At the ωB97M-V/SMD//B3LYP-D4 with 12 explicit outer waters plus a DLPNO-CCSD(T) correction found without them level, [In(NH3)2(H2O)4]³⁺ + NH3 ⇌ [In(NH3)3(H2O)3]³⁺ + H2O in water (remark: the same calculation in ωB97M-V/SMD missed its lab check; the method's mean absolute error on like measurements is 2.3 log units) shows a log10 of the association constant at 25 °C of 4.2.
According to LC-ωPBE-D3(BJ)/SMD//B3LYP-D4 with no outer waters, [Co(H2O)6]^3+ + C6H4N3^- <=> [Co(C6H4N3)(H2O)5]^2+ + H2O (aqueous) (ligand, in any protonation state: benzotriazole) (remark: the same calculation in ωB97M-V/SMD missed its lab check; the method's mean absolute error on like measurements is 8.8 log units; a ligand is largely a radical, so the oxidation state is only formal) has a log10 of the association constant at 25 °C of 25.1.
According to r2SCAN-D4/SMD//B3LYP-D4 with 12 explicit outer waters, [Cu(H2O)4]⁺(aq) + NCS⁻(aq) ⇌ [Cu(NCS)(H2O)3](aq) + H2O (ligand, in any protonation state: thiocyanate) (remark: the same calculation in ωB97M-V/SMD missed its lab check; the method's mean absolute error on like measurements is 1.9 log units) has a log10 of the association constant at 25 °C of 8.3.
At the ωB97M-V/SMD//B3LYP-D4 with 12 explicit outer waters level, the aqueous association reaction HfCl3(H2O)5⁺ + Cl⁻ = HfCl4(H2O)2⁰ + 3 H2O (remark: this method missed its lab check; the method's mean absolute error on like measurements is 1.8 log units) shows a log10 of the association constant at 25 °C of -0.8 and a standard reaction Gibbs energy at 25 °C of 4.4 kJ/mol.
According to DLPNO-CCSD(T)/CBS//B3LYP-D4 plus ωB97M-V/SMD solvation with no outer waters, the complexation reaction [VCl5(H2O)] + Cl⁻ ⇌ [VCl6]⁻ + H2O in aqueous solution (remark: the same calculation in ωB97M-V/SMD missed its lab check; the method's mean absolute error on like measurements is 9.5 log units; a large T1 diagnostic) has a log10 of the association constant at 25 °C of 7.4.
According to r2SCAN-D4/SMD//B3LYP-D4 with 12 explicit outer waters, the aqueous equilibrium [Ni(H2O)6]²⁺ + C2H2N3⁻ ⇌ [Ni(C2H2N3)(H2O)5]⁺ + H2O (ligand, in any protonation state: 1,2,3-triazole) (remark: the same calculation in ωB97M-V/SMD missed its lab check; the method's mean absolute error on like measurements is 1.9 log units) has a log10 of the association constant at 25 °C of 6.3.
At the ωB97M-V/SMD//B3LYP-D4 with no outer waters level, the aqueous equilibrium [HfF4(H2O)2] + F⁻ ⇌ [HfF5(H2O)2]⁻ (remark: this method missed its lab check; the method's mean absolute error on like measurements is 8.1 log units) shows a log10 of the association constant at 25 °C of 15.3 and a standard reaction Gibbs energy at 25 °C of -87.5 kJ/mol.
At the PBE0-D3(BJ)/SMD//B3LYP-D4 with no outer waters level, the displacement of 2 H2O from [Ca(H2O)9]²⁺(aq) by C3H2O4²⁻(aq) to form [Ca(C3H2O4)(H2O)7](aq) (ligand, in any protonation state: malonate) (remark: the same calculation in ωB97M-V/SMD missed its lab check; the method's mean absolute error on like measurements is 8.8 log units) shows a log10 of the association constant at 25 °C of 11.2.
According to ωB97M-V/SMD//B3LYP-D4 with no outer waters, the aqueous equilibrium [In(SO4)(H2O)5]⁺ + SO4²⁻ ⇌ [In(SO4)2(H2O)4]⁻ + H2O (ligand, in any protonation state: sulfate) (remark: this method missed its lab check; the method's mean absolute error on like measurements is 8.1 log units) has a log10 of the association constant at 25 °C of 12.7 and a standard reaction Gibbs energy at 25 °C of -72.6 kJ/mol.
At the PBE0-D3(BJ)/SMD//B3LYP-D4 with no outer waters level, [Zn(H2O)6]²⁺ + C5H5N ⇌ [Zn(C5H5N)(H2O)5]²⁺ + H2O in water (ligand, in any protonation state: pyridine) (remark: the same calculation in ωB97M-V/SMD missed its lab check; the method's mean absolute error on like measurements is 8.8 log units) shows a log10 of the association constant at 25 °C of 2.3.
At the LC-ωPBE-D3(BJ)/SMD//B3LYP-D4 with no outer waters level, the binding of the H2PO4⁻ anion to [Zn(H2O)6]²⁺ yielding [Zn(H2PO4)(H2O)5]⁺ + H2O in water (ligand, in any protonation state: phosphate) (remark: the same calculation in ωB97M-V/SMD missed its lab check; the method's mean absolute error on like measurements is 8.8 log units) shows a log10 of the association constant at 25 °C of 5.1.
At the PBE0-D3(BJ)/SMD//B3LYP-D4 with no outer waters level, [Fe(H2O)6]²⁺ + C3H4N2 ⇌ [Fe(C3H4N2)(H2O)5]²⁺ + H2O in water (ligand, in any protonation state: imidazole) (remark: the same calculation in ωB97M-V/SMD missed its lab check; the method's mean absolute error on like measurements is 8.8 log units) shows a log10 of the association constant at 25 °C of 3.3.